* gaseous Ga(NiPr2)3: PBE0-D3(BJ) minimum Ga-N distance from the central atom to a ligand 1.837 angstrom, upper end of the range of central Ga to ligand N distances 1.848 angstrom, IAO atomic charge at the Ga center 0.86 e, net Bader charge on the Ga center 1.68 e
* GaN (gallium nitride) (space group P6₃mc), B4 phase, fixed isotropic pressure 4 GPa, tensile axis [0001], all other stresses relaxed, hydrostatic state as the reference for stress and strain: r2SCAN shortest interatomic distance d(Ga–N) at the highest stress for pairs that were neighbours before straining 1.94 angstrom, maximum Ga–N bond length at peak stress (bonds as defined in the unstrained crystal) 2.24 angstrom